DFT-HSE06 run on cubic BaSnO3 in Pm-3m, Sc substituting for Sn, 1 in 8 (remark: doubtful: the moment doesn't fit the electron count, so bands are partly filled on this k-mesh) finished: calculated widest gap in the density of states around EF = 3.216 eV, calculated electronic gap between occupied and empty levels = 0.000 eV, total spin magnetic moment of the cell = 0.500 μB, largest local magnetic moment (spin contribution) = 0.072 μB; vs experiment: undoped BaSnO3 (cubic perovskite, Pm-3m): band gap 3.0 eV (indirect, approximate)
DFT-HSE06 run on magnesium metavanadate (MgV2O6) in #15, (001) slab, 8.1 Å film finished: surface energy = 0.77 J/m2
DFT-r2SCAN run on MnPt8 in I4/mmm, Ni substituting for Pt (next to 1 Mn and 11 Pt), 1 in 24 finished: substitution energy = 0.01 eV
DFT-HSE06 run on PtNiO2, (11-20) film, about 7 Å thick (on the ordered crystal's own axes) (remark: not the ground state; doubtful) finished: degree of spin polarisation around EF = 86.37 %
DFT-r2SCAN run on K5H3F2 in #12 (remark: doubtful) finished: hole eff. mass (directional harmonic avg.) = 1.966 m₀
DFT (LDA) run on (100) In3P2As surface in #31, 6.3 Å film finished: VBM depth below vacuum = 5.28 eV
DFT-HSE06 run on CsPdBr3 in #15 finished: me* = 0.84 m₀
DFT (LDA) run on TiNb2Cu in P4mm, (110) surface, 9.2 Å film finished: E_vac − EF = 4.62 eV
DFT-r2SCAN run on Zr4NbPd3 in P4/mmm, (110) surface, 9.6 Å film finished: calculated energy gap = 0.00 eV
DFT-r2SCAN run on HfZn3Ga3 in #166, Cd substituting for Ga, 1 in 12 finished: a = 5.563 Å, unit-cell edge length c = 14.14 Å, average distance from the dopant site to its 10 nearest neighbors = 2.851 Å, change in average atomic volume = 1.498 %
EAM (force field) run on CoPt2Cu2 in #160 finished: K0 = 177 GPa
DFT-HSE06 run on (110) Ti3In surface in #225, 6.9 Å film (remark: doubtful: it includes the strain energy of another functional's geometry) finished: surface energy = 1.69 J/m2
r2SCAN+D3(BJ) run on ordered GaSe0.375S0.625 in #8 finished: density ρ = 4.386 g/cm3, nearest-neighbor distance averaged over all atoms = 2.353 Å, a = 32.05 Å, unit-cell parameter b = 3.645 Å, unit-cell edge length c = 6.305 Å, lattice angle β of the conventional cell = 101.0 degrees
DFT-r2SCAN run on (11-20) CoAg surface in #156, 8.1 Å film finished: DOS within ~0.2 eV of EF = 0.523 states/eV per atom, degree of spin polarisation around EF = -47.25 %, largest local magnetic moment (spin contribution) = 2.137 μB
sX-LDA run on In2Ga4P5As in #156, Cd substituting for Ga (site 2 of 4), 1 in 16 (remark: doubtful) finished: total spin magnetic moment of the cell = 0.000 μB, largest local magnetic moment (spin contribution) = 0.000 μB
DFT-HSE06 run on (110) TiTa4Mo5 surface in #123, 4.5 Å film finished: calculated energy gap = 0.00 eV
DFT-PBEsol run on (110) MnAl4 surface in #87, 13.2 Å film finished: total magnetic moment per atom = 0.37 μ_B/atom
PET-MAD-S 1.6 (machine-learned potential) run on SrCa2Pt8Pd in #12, neutral Pt antisite on the Ca site, 36-atom cell, from the pure elements finished: defect formation energy = 3.35 eV
PBEsol0 run on Na7PbLi8S8 in #8, far pair (remark: doubtful: it includes the strain energy of another functional's geometry) finished: E(pair) − E(isolated defects) = -0.181 eV
M06-SX run on Mg5Zn3O8 in P3m1, neutral O vacancy (site 1 of 8), 48-atom cell finished: calculated widest gap in the density of states around EF = 2.697 eV, calculated electronic gap between occupied and empty levels = 2.697 eV
DFT-HSE06 run on ordered W0.875Mo0.125 in #166 finished: DOS within ~0.4 eV of EF = 0.337 states/eV per atom
DFT-r2SCAN run on VH4O2I2 in #12 (remark: doubtful) finished: me* = 1.27 m₀
DFT-r2SCAN run on tantalum pentoxide (Ta2O5) in #65, Y substituting for Ta, 1 in 8 finished: total spin magnetic moment of the cell = 2 μB, largest local magnetic moment (spin contribution) = 0.327 μB
DFT-r2SCAN run on (10-10) V3Mo3Sb2 surface in #155, 8.1 Å film finished: nearest-neighbor distance averaged over all atoms = 2.495 Å, film thickness measured between the outermost atomic centers = 6.692 Å, shortest interatomic distance = 2.330 Å
DFT-PBEsol run on CdGa4O7 in C2/c finished: Voigt–Reuss–Hill shear modulus = 35.55 GPa, E_Hill = 97.07 GPa, Hill-averaged Poisson ratio = 0.365
DFT-PBEsol run on Hf6PdGa2 in P-62m, (10-10) surface, 13.5 Å film finished: DOS within ~0.2 eV of EF = 1.074 states/eV per atom
DFT-HSE06 run on In2Al5Sb7 in I-4m2, neutral Cu interstitial, 28-atom cell, from the pure elements (remark: doubtful: it includes the strain energy of another functional's geometry) finished: defect formation energy = 1.44 eV
DFT-HSE06 run on YSc2RhAl3Si2 in #38, neutral Y antisite on the Al site (site 2 of 2), 36-atom cell finished: DOS within ~0.4 eV of EF = 0.294 states/eV per atom
DFT-r2SCAN run on Sr4Bi2O in #139 finished: hole eff. mass (directional harmonic avg.) = 0.242 m₀
optB88-vdW run on SrCuGa2Al in I-4m2 finished: DOS within ~0.4 eV of EF = 0.364 states/eV per atom
TM run on YSc2Hf3CN5 in #8 (remark: doubtful: it includes the strain energy of another functional's geometry) finished: formation energy from the elements = -1.81 eV atom⁻¹
DFT-PBEsol run on Cd2HgSSeTe in #5 (remark: doubtful: it relaxed to a cell whose proportions differ from the given one's by over 8%) finished: mean atomic volume = 29.1 Å3/atom